First-principles data

Within HISS, the orthorhombic CsRbPdSe2(100) surface in Imm2, #44 (11.5 Å slab) is found to have a VBM depth below vacuum of 2.74 eV.
A sheet of monoclinic PtSSe in Cm, #8 (1L) was studied in rVV10 (remark: doubtful), where its VBM depth below vacuum equals 5.84 eV.
the orthorhombic Rb2NiSb2(100) surface in Cmcm, #63 (7.3 Å slab) was studied in PBEsol, where its VBM depth below vacuum equals 2.44 eV.
The (100) surface plane of tetragonal YSeF (yttrium selenide fluoride) in P4/nmm, #129 (11.5 Å slab) was studied in HSEsol, where its VBM depth below vacuum equals 5.88 eV.
Within r²SCAN, the (10-10) surface of Cd3S2Te in P63mc (7.4 Å film) is found to have a VBM depth below vacuum of 5.39 eV.
The (110) surface plane of monoclinic Mn2As2O7 (manganese(II) diarsenate) in C2/m, #12 (15.7 Å slab) was studied in HSE06 (remark: not the ground state), where its VBM depth below vacuum equals 6.84 eV.
the trigonal RbGaSbH(11-20) surface in P3m1, #156 (10.9 Å slab) was studied in N12, where its VBM depth below vacuum equals 3.63 eV.
Within PBEsol, the orthorhombic NaBi3O4Br2(110) surface in Amm2, #38 (7.8 Å slab) is found to have a VBM depth below vacuum of 5.47 eV.
The (001) surface plane of orthorhombic InBr2 (indium(II) bromide) in Pnna, #52 (15.5 Å slab) was studied in r²SCAN, where its VBM depth below vacuum equals 6.71 eV.
Within rev-vdW-DF2, a sheet of CdCl2-type cadmium dibromide (5-layer) is found to have a VBM depth below vacuum of 7.33 eV.
the monoclinic BaGaSnSb3(010) surface in P2_1/m, #11 (9.0 Å slab) was studied in TASK, where its VBM depth below vacuum equals 3.81 eV.
Within PBEsol, the monoclinic In4AlP2Sb3(100) surface in C2, #5 (19.5 Å slab) is found to have a VBM depth below vacuum of 4.34 eV.
Within HSE06, the rhombohedral In3Ga2P2Sb3(11-20) surface in R3m, #160 (6.5 Å slab) is found to have a VBM depth below vacuum of 5.20 eV.
Within HSE06+D3, a sheet of trigonal LaPtI in P-3m1, #164 (1L) is found to have a VBM depth below vacuum of 5.36 eV.
the tetragonal ScGeTaO6(100) surface in P4_2nm, #102 (4.6 Å slab) was studied in r2SCAN+D3(BJ), where its VBM depth below vacuum equals 8.11 eV.
Within PBEsol, the rhombohedral In3Al2PSb4(11-20) surface in R3m, #160 (4.4 Å slab) is found to have a VBM depth below vacuum of 5.08 eV.
the rhombohedral MgCd3ZnTe5(11-20) surface in R3m, #160 (9.0 Å slab) was studied in PBEsol, where its VBM depth below vacuum equals 5.39 eV.
Within PBEsol, the rhombohedral Cd3HgS2Se2(11-20) surface in R3m, #160 (8.4 Å slab) is found to have a VBM depth below vacuum of 5.73 eV.
the rhombohedral PbSnSSe(10-10) surface in R-3m, #166 (6.0 Å slab) was studied in HSE06, where its VBM depth below vacuum equals 5.14 eV.
the monoclinic fergusonite lutetium orthoniobate(110) surface (14.0 Å slab) was studied in HSE06, where its VBM depth below vacuum equals 6.48 eV.
the cubic KHgTlTe(110) surface in F-43m, #216 (8.5 Å slab) was studied in TASK (remark: doubtful: the cells may differ in a second way, such as a distortion that only some of them made, so their differences needn't come from the stated change), where its VBM depth below vacuum equals 3.75 eV.
The (010) surface of Ga3NPAs in Imm2 (7.4 Å film) was studied in HSE06, where its VBM depth below vacuum equals 5.05 eV.
Within LDA, a sheet of CaHI (calcium hydride iodide) is found to have a VBM depth below vacuum of 6.61 eV.
The (11-20) surface of TlGeSbBr6 in P312 (14.3 Å film) was studied in HISS, where its VBM depth below vacuum equals 6.92 eV.